formula; case; theory; remark; nuclear quadrupole interaction constant C_Q(¹¹⁵In) [MHz]
glassy InGaZnO4; "In atom (bonded to 5 O and 1 H; to 6 O without the defect; 2.23 Å from the defect) at an O vacancy holding one H (charge +1; as H on metal; the missing O was bonded to 1 In, 1 Ga and 1 Zn; nearest metals Ga at 2.0 Å, In at 2.3 Å, Zn at 2.5 Å, Ga at 2.8 Å and Ga at 3.2 Å)"; HSE06 on r²SCAN geometries; "such values missed their lab check, which had only other elements; a learned potential made the glass"; -243